At the DFT-HSE06 level, SrGaSn (space group No. 194) (r2SCAN structure) shows a Fermi velocity averaged over the Fermi surface of 5.98 ×10⁵ m/s.
At the r2SCAN+rVV10 level, a polar o-phase (Pca21) ZrO2 (011) film with 8 layers of metal ions and vacuum on both sides (polar axis c, 1×2 cell, with 1 × (OH⁻ added on the positive face and H⁺ added on the negative face) per 76 Å² cell) (remark: not checked against measurements) shows an interlayer spacing between cation layers 1 and 2 (numbered from the positively polarized surface) of 1.295 angstrom, an interlayer spacing between cation layers 2 and 3 (numbered from the positively polarized surface) of 2.156 angstrom, an interlayer spacing between cation layers 3 and 4 (numbered from the positively polarized surface) of 1.634 angstrom, an interlayer spacing between cation layers 4 and 5 (numbered from the positively polarized surface) of 1.927 angstrom, an interlayer spacing between cation layers 5 and 6 (numbered from the positively polarized surface) of 1.727 angstrom and an interlayer spacing between cation layers 6 and 7 (numbered from the positively polarized surface) of 1.968 angstrom.